- cubic Al8SbAs7 [F-43m], substitutional nickel on the aluminum site, ordered alloy, 16e Wyckoff site, mixed As3Sb1 coordination shell, average bond length 2.49 Å: DD-RSH-CAM (remark: this method missed its lab check) highest stable charge 0.00 e, lowest stable charge -1 e
- cubic GaAl3P4 [P-43m], substitutional lithium on the aluminum site, ordered phase of the alloy: DD-RSH-CAM highest stable charge 4 e, lowest stable charge -2 e
- luzonite-type Ga3AlAs4, substitutional carbon on the arsenic site, ordered phase of the alloy: DD-RSH-CAM (remark: this method missed its lab check) highest stable charge 0.00 e, lowest stable charge -1 e
- cubic InAl3P4 [P-43m], fluorine in an interstitial position, ordered phase of the alloy: DD-RSH-CAM (remark: a lower state may be missing; this method missed its lab check) highest stable charge 1 e, lowest stable charge -1 e